Simulation summary

Crystal; Case; Functional; Result
gaseous BMe2(OSiMe3)⁺; doublet, cation of: dimethyl(trimethylsiloxy)borane; ωB97X-D3(BJ); zero-point vibrational energy (ZPVE) 5.209 eV
gaseous SiCl(NCO)⁻; doublet, anion of: chloro(isocyanato)silicon; ωB97X-D3(BJ); "zero-point vibrational energy (ZPVE) 0.387 eV; min. harmonic vib. freq. 37 cm^-1; highest normal-mode frequency (harmonic) 2350 cm^-1"